First-principles data

Ca2V(HPO4)2(PO4)·H2O [C2/c, No. 15]; r²SCAN+U and HSE06; optical permittivity ε_opt: 2.75; ε_ionic: 5.84; RI: 1.66; birefringence: 0.040; sub-gap reflectivity R: 0.062; optical polarizability: 21.4 Å³ per formula unit
Be4Te3Se [P-4m2, No. 115]; HSE06; optical permittivity ε_opt: 6.53; RI: 2.56; birefringence: 0.000; sub-gap reflectivity R: 0.191; optical polarizability: 26.3 Å³ per formula unit
TaIr3Ba4O12 [R-3m, No. 166]; r²SCAN; optical permittivity ε_opt: 6.95; ε_ionic: 16.8; RI: 2.64; birefringence: 0.900; sub-gap reflectivity R: 0.203; optical polarizability: 43.9 Å³ per formula unit
N2H7VO5P [P21, No. 4]; r²SCAN+U+rVV10 and HSE06; optical permittivity ε_opt: 2.74; ε_ionic: 2.99; RI: 1.66; birefringence: 0.056; sub-gap reflectivity R: 0.061; optical polarizability: 11.9 Å³ per formula unit
MoSr4O6 [C2/c, No. 15]; HSE06; optical permittivity ε_opt: 3.98; RI: 2.00; birefringence: 0.110; sub-gap reflectivity R: 0.111; optical polarizability: 19.9 Å³ per formula unit
Cu2BaF6 [P21/m, No. 11]; HSE06; optical permittivity ε_opt: 2.28; RI: 1.51; birefringence: 0.059; sub-gap reflectivity R: 0.041; optical polarizability: 9.44 Å³ per formula unit
In3AsO7 [C2221, No. 20]; r²SCAN; optical permittivity ε_opt: 4.41; ε_ionic: 20.4; RI: 2.10; birefringence: 0.030; sub-gap reflectivity R: 0.126; optical polarizability: 15.9 Å³ per formula unit
CaYO4B [Pnma, No. 62]; HSE06; optical permittivity ε_opt: 3.01; RI: 1.73; birefringence: 0.045; sub-gap reflectivity R: 0.072; optical polarizability: 8.59 Å³ per formula unit
MoCoSeO6 [P21212, No. 18]; HSE06; optical permittivity ε_opt: 4.40; RI: 2.10; birefringence: 0.267; sub-gap reflectivity R: 0.126; optical polarizability: 13.9 Å³ per formula unit
ZnMn(SeO4)2 [I-4m2]; r²SCAN+U and HSE06; optical permittivity ε_opt: 3.34; RI: 1.83; birefringence: 0.114; sub-gap reflectivity R: 0.086; optical polarizability: 14.9 Å³ per formula unit; highest polar longitudinal optical phonon frequency: 942 cm-1
AgRbO [I4/mmm, No. 139]; r²SCAN; optical permittivity ε_opt: 3.56; ε_ionic: 2.49; RI: 1.89; birefringence: 0.211; sub-gap reflectivity R: 0.094; optical polarizability: 8.03 Å³ per formula unit
LaSrON [R3m, No. 160]; r²SCAN; optical permittivity ε_opt: 5.40; ε_ionic: 33.7; RI: 2.32; birefringence: 0.182; sub-gap reflectivity R: 0.159; optical polarizability: 10.3 Å³ per formula unit
SnAg2BaSe2S2 [C2, No. 5]; r²SCAN and r²SCAN+rVV10; optical permittivity ε_opt: 6.64; ε_ionic: 6.29; RI: 2.58; birefringence: 0.263; sub-gap reflectivity R: 0.194; optical polarizability: 32.7 Å³ per formula unit
cordylite (NaBaCe2C4O12F); HSE06; optical permittivity ε_opt: 2.97; RI: 1.72; birefringence: 0.212; sub-gap reflectivity R: 0.071; optical polarizability: 24.4 Å³ per formula unit
TlCu3S2 [C2/m]; HSE06; optical permittivity ε_opt: 9.18; RI: 3.03; birefringence: 0.103; sub-gap reflectivity R: 0.254; optical polarizability: 18.8 Å³ per formula unit
CrLaO4 [I41/amd, No. 141]; r²SCAN+U and HSE06; optical permittivity ε_opt: 3.91; ε_ionic: 8.34; RI: 1.98; birefringence: 0.194; sub-gap reflectivity R: 0.108; optical polarizability: 10.6 Å³ per formula unit
PrNaTe2 [Fd-3m, No. 227]; r²SCAN and r²SCAN+rVV10; optical permittivity ε_opt: 6.92; ε_ionic: 8.69; RI: 2.63; birefringence: 0.000; sub-gap reflectivity R: 0.202; optical polarizability: 21.1 Å³ per formula unit
CsVO2(SeO3) [P21]; r²SCAN; optical permittivity ε_opt: 3.11; ε_ionic: 4.79; RI: 1.76; birefringence: 0.061; sub-gap reflectivity R: 0.076; optical polarizability: 14.6 Å³ per formula unit
PdNdKO3 [C2/m, No. 12]; r²SCAN; optical permittivity ε_opt: 5.10; ε_ionic: 7.80; RI: 2.26; birefringence: 0.523; sub-gap reflectivity R: 0.149; optical polarizability: 12.9 Å³ per formula unit
Mg2VN3 [Cmc21]; HSE06; optical permittivity ε_opt: 5.39; RI: 2.32; birefringence: 0.089; sub-gap reflectivity R: 0.158; optical polarizability: 10.2 Å³ per formula unit
FeMg2H6 [Fm-3m, No. 225]; HSE06; optical permittivity ε_opt: 4.56; RI: 2.14; birefringence: 0.000; sub-gap reflectivity R: 0.131; optical polarizability: 8.33 Å³ per formula unit
C10H26O6P2Sn [P-1, No. 2]; HSE06; optical permittivity ε_opt: 2.44; RI: 1.56; birefringence: 0.046; sub-gap reflectivity R: 0.048; optical polarizability: 31.3 Å³ per formula unit
MoBaF5 [C2/c, No. 15]; r²SCAN+U and HSE06; optical permittivity ε_opt: 2.15; ε_ionic: 3.27; RI: 1.47; birefringence: 0.013; sub-gap reflectivity R: 0.036; optical polarizability: 9.08 Å³ per formula unit
FeCrTeO6 [P42nm]; HSE06; optical permittivity ε_opt: 4.78; RI: 2.19; birefringence: 0.161; sub-gap reflectivity R: 0.139; optical polarizability: 12.7 Å³ per formula unit
AgSbO3 [Fd-3m]; r²SCAN (remark: has imaginary modes); optical permittivity ε_opt: 4.25; RI: 2.06; birefringence: 0.000; sub-gap reflectivity R: 0.120; optical polarizability: 8.44 Å³ per formula unit; highest polar longitudinal optical phonon frequency: 776 cm-1
SnPO3F [P21/c, No. 14]; HSE06; optical permittivity ε_opt: 3.04; RI: 1.74; birefringence: 0.062; sub-gap reflectivity R: 0.073; optical polarizability: 8.39 Å³ per formula unit
W2BiAgO8 [C2/m, No. 12]; r²SCAN (remark: has imaginary modes); optical permittivity ε_opt: 5.20; ε_ionic: 34.9; RI: 2.28; birefringence: 0.104; sub-gap reflectivity R: 0.152; optical polarizability: 22.4 Å³ per formula unit
La5Pd2O12 [C2/m]; HSE06; optical permittivity ε_opt: 16.9; RI: 4.11; birefringence: 3.034; sub-gap reflectivity R: 0.371; optical polarizability: 58.5 Å³ per formula unit
MnN2F4 [C2/m]; r²SCAN+U+rVV10 and HSE06; optical permittivity ε_opt: 2.30; ε_ionic: 1.93; RI: 1.52; birefringence: 0.236; sub-gap reflectivity R: 0.042; optical polarizability: 7.09 Å³ per formula unit
HgC12N6H8Br2 [P-1, No. 2]; HSE06; optical permittivity ε_opt: 3.38; RI: 1.84; birefringence: 0.396; sub-gap reflectivity R: 0.087; optical polarizability: 37.2 Å³ per formula unit
AlLi3SiO5 [Pna21, No. 33]; HSE06; optical permittivity ε_opt: 2.55; RI: 1.60; birefringence: 0.019; sub-gap reflectivity R: 0.053; optical polarizability: 8.01 Å³ per formula unit
V3Ba2O9 [P21, No. 4]; HSE06; optical permittivity ε_opt: 3.60; RI: 1.90; birefringence: 0.097; sub-gap reflectivity R: 0.096; optical polarizability: 23.2 Å³ per formula unit